{"compound": "alpha-quartz O2Si", "system": "Al_Si–Mg_Si, charge -1, atom: Mg with 4 O at 1.80 to 2.02 Å, part of the defect", "method": "DFT (r2SCAN)", "net Bader charge on Mg in the ground state [e]": 1.67}
{"compound": "anatase (O2Ti)", "system": "Mg_Ti–H_i, charge -1, atom: Mg with 6 O at 1.99 to 2.13 Å, part of the defect", "method": "DFT (r2SCAN)", "net Bader charge on Mg in the ground state [e]": 1.69}
{"compound": "interstitial Mg in amorphous Ti42C17N41", "system": "relaxed from the largest voids, mean over sites", "method": "DFT (r2SCAN)", "remark": "a learned potential made the glass", "electrons lost by Mg at the lowest-barrier hop's transition state (Bader analysis) [e]": 1.69, "QTAIM atomic volume of Mg at the saddle point of the hop with the smallest migration barrier [Å^3]": 5.3, "atomic magnetic moment of Mg at the saddle of the minimum-barrier hop [μB]": 0.0, "dNN(Mg) at the saddle point of the lowest-barrier hop [angstrom]": 2.00}
{"compound": "tetragonal F2Mg", "space_group": "P4_2/mnm, no. 136", "system": "rutile-type structure", "method": "DFT (r2SCAN)", "Bader charge of Mg (on the site beside 6 F) [e]": 1.72, "Bader charge of F (on the site beside 3 Mg) [e]": -0.86}
{"compound": "m-O2Zr", "system": "Mg_Zr, charge 0, atom: Mg with 7 O at 2.04 to 2.36 Å, part of the defect", "method": "DFT (r2SCAN)", "net Bader charge on Mg in the ground state [e]": 1.71}
{"compound": "Mg adatom on free-standing single-layer hexagonal BN with an SW defect", "system": "where it lands from below", "method": "r2SCAN+rVV10", "remark": "the atom heals the defect", "Bader charge on the Mg atom [e]": 0.20, "Hirshfeld spin population of Mg, N↑ − N↓ [μB]": 0.00, "total spin moment of the cell [μB]": 0, "minimum Mg–B distance [angstrom]": 2.98}
{"compound": "cubic MgO", "space_group": "Fm-3m, no. 225", "system": "Y_Mg, charge +1, atom: Mg with 6 O at 2.05 to 2.16 Å, 3.1 Å from the defect", "method": "DFT (r2SCAN)", "net Bader charge on Mg in the ground state [e]": 1.67, "Mg Bader charge variation ΔQ with respect to the perfect lattice [e]": 0.00}
{"compound": "monoclinic HfO2", "space_group": "P2_1/c, no. 14", "system": "C_O–Mg_Hf, charge +2, on the O site with 3 Hf at 2.04 to 2.14 Å, atom: Mg with 6 O at 1.96 to 2.44 Å and 1 C at 2.34 Å, part of the defect", "method": "DFT (r2SCAN)", "net Bader charge on Mg in the ground state [e]": 1.68}
{"compound": "an extra Mg atom in amorphous TaN", "system": "relaxed from the largest voids, mean over sites", "method": "DFT (r2SCAN)", "remark": "a learned potential made the glass", "Bader charge of Mg at rest [e]": 1.68, "volume enclosed by the zero-flux surfaces around Mg at its equilibrium site [Å^3]": 5.0, "local magnetic moment of Mg in the relaxed position [μB]": 0.0, "d_min(Mg–X) at rest, X = any neighbouring atom [angstrom]": 2.09}
{"compound": "Mg on W's site in amorphous W2C", "system": "mean over sites", "method": "DFT (r2SCAN)", "remark": "a learned potential made the glass", "Bader charge on the Mg atom [e]": 1.63, "Mg Bader volume [Å^3]": 4.9, "m_Mg [μB]": 0.0, "first-neighbour distance of the Mg atom [angstrom]": 2.24}
{"compound": "one magnesium atom on an unsupported 1T-phase HfSe2 monolayer with one selenium vacancy on the upper side", "system": "where it lands from above", "method": "r2SCAN+rVV10", "Bader charge on the Mg atom [e]": 0.90, "minimum Mg–Se distance [angstrom]": 2.75, "minimum Mg–Hf distance [angstrom]": 3.06}
{"compound": "an extra Mg atom in amorphous LaAlO3", "system": "charge +2, mean over cells", "method": "DFT (r2SCAN)", "remark": "a learned potential made the glass", "Bader charge of Mg in the initial state of the migration [e]": 1.75, "net spin moment at the initial site of the migration path [μB]": 0, "nearest-neighbor distance of Mg in the initial state of migration [angstrom]": 1.94, "E_strain(IS) of the amorphous host, migration [eV]": 3.74}